Simulation summary

PBE+D4 gives an atomically thin sheet of SbGaSe₂Te (space group R3m) (2 layers thick) a cleaving energy of 0.49 J/m2.
r2SCAN+D3(BJ) gives an atomically thin sheet of 4H-CdI₂ (2 layers thick) a cleaving energy of 0.19 J/m2.
PBE+D3(BJ) predicts that an atomically thin sheet of CuSe (space group P4/nmm) (2 layers thick) has a cleaving energy of 0.80 J/m2.
PBE+D3(BJ) predicts that a sheet of HfZrS2Se2 (space group Cm) (2 layers) has a cleaving energy of 0.43 J/m2.
PET-MAD-S 1.6+D3(BJ) (machine-learned potential) predicts that an atomically thin sheet of 3R-WS₂ (space group R3m) (1L) has a cleaving energy of 0.51 J/m2.
rev-vdW-DF2 predicts that an atomically thin sheet of InB₂N₃ (space group R3̄c) (3 layers thick) has a cleaving energy of 0.43 J/m2.
r2SCAN+D3(BJ) predicts that an atomically thin sheet of ordered SnS₁.₅Se₀.₅ (space group C2/m) (2 layers thick) has a cleaving energy of 0.29 J/m2.
revPBE+D3 predicts that an atomically thin sheet of Sb₂Te₃ (space group R3̄m) (1L) has a cleaving energy of 0.44 J/m2.
vdW-DF gives an atomically thin sheet of SnPtS₄ (space group C2/m) (2 layers thick) a cleaving energy of 0.28 J/m2.
PBE+D3(BJ) predicts that a sheet of CuSnO2 (space group P4mm) (2 layers) (remark: doubtful) has a cleaving energy of 0.43 J/m2.
r2SCAN+D3(BJ) predicts that a sheet of HfSnSe4 (space group P2/m) (2 layers) has a cleaving energy of 0.31 J/m2.
DFT-LDA predicts that an atomically thin sheet of ordered WS₀.₅Se₁.₅ (space group C2/m) (1L) has a cleaving energy of 0.31 J/m2.